DFT results

When an O atom (bonded to 3 In; 3.64 Å from the defect) at an O vacancy (charge +2; the missing O was bonded to 2 In and 2 Zn; nearest metals Zn at 2.2 Å, In at 2.5 Å, Zn at 2.6 Å, In at 2.7 Å and Zn at 3.6 Å) in a-InGaZnO (In:Ga:Zn = 3:1:1) is calculated with HSE06 on r²SCAN geometries (remark: such values missed their lab check; a learned potential made the glass), the ¹⁷O quadrupolar coupling constant C_Q is 6.43 MHz.

When an O atom (bonded to 3 Ga and 1 Zn; 3.96 Å from the defect) at interstitial H (charge -1; as a hydroxyl; nearest metals Zn at 2.3 Å, Ga at 2.3 Å, Ga at 2.4 Å, Ga at 2.7 Å and Ga at 3.0 Å) in amorphous Ga-Zn oxide (Ga:Zn = 5:1) is calculated with r2SCAN (remark: such values missed their lab check; a learned potential made the glass; metals trap two of the electrons; includes a lasting rearrangement of the glass), the ¹⁷O quadrupolar coupling constant C_Q is 2.86 MHz and the η (EFG) is 0.56.

We ran r2SCAN on an O atom (bonded to 1 In and 2 Ga; 3.12 Å from the defect) (the higher in coupling of 2 such) at interstitial H (charge -1; as a hydroxyl; nearest metals Ga at 2.4 Å, In at 2.6 Å, Ga at 2.7 Å, Ga at 2.9 Å and Ga at 2.9 Å) in amorphous In-Ga mixed oxide with a molar In-to-Ga ratio of 1:5 (remark: such values missed their lab check; a learned potential made the glass; metals trap two of the electrons, and in HSE06 such forms are almost never as stable as charge +1) and found that its ¹⁷O quadrupolar coupling constant C_Q is 5.79 MHz and its η (EFG) is 0.08.

We ran r2SCAN on an O atom (bonded to 2 In, 1 Ga and 1 Zn at 2.02 to 2.21 Å) in a-InGaZnO (In:Ga:Zn = 2:3:1) (defect-free, quenched sample 3) (remark: such values missed their lab check; a learned potential made the glass) and found that its ¹⁷O quadrupolar coupling constant C_Q is -2.09 MHz and its η (EFG) is 0.26.

We ran HSE06 on r²SCAN geometries on an O atom (bonded to 2 Ga and 1 Zn at 1.83 to 1.94 Å) (the lower in coupling of 2 such) in amorphous Ga-Zn mixed oxide with a molar Ga-to-Zn ratio of 2:1 (defect-free, quenched sample 4) (remark: such values missed their lab check; a learned potential made the glass) and found that its ¹⁷O quadrupolar coupling constant C_Q is 5.06 MHz.

We ran r2SCAN on an O atom (bonded to 1 In and 2 Ga; 3.64 Å from the defect) at interstitial H (charge +1; as a hydroxyl; nearest metals Ga at 2.3 Å, In at 2.4 Å, In at 2.6 Å, Ga at 2.7 Å and In at 2.9 Å) in amorphous In-Ga oxide (In:Ga = 1:2) (remark: such values missed their lab check; a learned potential made the glass; the sign means little, as η is near 1) and found that its ¹⁷O quadrupolar coupling constant C_Q is 4.63 MHz and its η (EFG) is 0.93.

We ran LAK on r²SCAN geometries on an O atom (bonded to 1 In, 1 Ga and 2 Zn; 2.89 Å from the defect) at an O vacancy (charge +2; the missing O was bonded to 1 In, 1 Ga and 1 Zn; nearest metals Zn at 1.9 Å, In at 2.2 Å, Zn at 2.5 Å, Ga at 3.1 Å and Zn at 3.4 Å) in amorphous phase of InGaZnO4 (270 K/ps quench) (remark: such values missed their lab check; a learned potential made the glass; includes a lasting rearrangement of the glass) and found that its ¹⁷O quadrupolar coupling constant C_Q is 2.94 MHz.

We ran HSE06 on r²SCAN geometries on an O atom (bonded to 2 Ga and 1 Zn at 1.83 to 1.90 Å) in a-InGaZnO (In:Ga:Zn = 1:4:1) (defect-free, quenched sample 6) (remark: such values missed their lab check; a learned potential made the glass) and found that its ¹⁷O quadrupolar coupling constant C_Q is 5.21 MHz.

We ran HSE06 on r²SCAN geometries on an O atom (bonded to 4 Zn; 2.72 Å from the defect) at an O vacancy (charge +2; the missing O was bonded to 4 Zn; nearest metals Zn at 1.7 Å, Zn at 2.4 Å, Zn at 2.7 Å, Zn at 2.9 Å and In at 3.1 Å) in amorphous In-Zn mixed oxide with a molar In-to-Zn ratio of 1:5 (remark: such values missed their lab check; a learned potential made the glass; includes a lasting rearrangement of the glass) and found that its ¹⁷O quadrupolar coupling constant C_Q is -2.52 MHz.

We ran HSE06 on r²SCAN geometries on an O atom (bonded to 5 Zn; 2.91 Å from the defect) at interstitial H (charge +1; as a hydroxyl; nearest metals Zn at 2.4 Å, Zn at 2.5 Å, Zn at 2.5 Å, Zn at 2.6 Å and Zn at 2.8 Å) in amorphous Ga-Zn oxide (Ga:Zn = 1:5) (remark: such values missed their lab check; a learned potential made the glass; includes a lasting rearrangement of the glass) and found that its ¹⁷O quadrupolar coupling constant C_Q is 2.90 MHz.

When an O atom (bonded to 4 In; 2.90 Å from the defect) at an O vacancy holding two H (charge 0; as two H on metals; the missing O was bonded to 2 In and 2 Zn; nearest metals Zn at 2.1 Å, In at 2.3 Å, In at 2.5 Å, In at 3.0 Å and Zn at 3.3 Å) in amorphous In-Zn mixed oxide with a molar In-to-Zn ratio of 2:1 is calculated with HSE06 on r²SCAN geometries (remark: such values missed their lab check; a learned potential made the glass; includes a lasting rearrangement of the glass), the ¹⁷O quadrupolar coupling constant C_Q is -2.95 MHz.

We ran LAK on r²SCAN geometries on an O atom (bonded to 2 Ga and 1 Zn; 3.75 Å from the defect) at interstitial H (charge -1; as H on metal; nearest metals Zn at 1.6 Å, Zn at 1.8 Å, Ga at 2.8 Å, Zn at 2.9 Å and Zn at 2.9 Å) in amorphous Ga-Zn oxide (Ga:Zn = 1:1) (remark: such values missed their lab check; a learned potential made the glass; usually not the lowest form at this charge) and found that its ¹⁷O quadrupolar coupling constant C_Q is 4.96 MHz.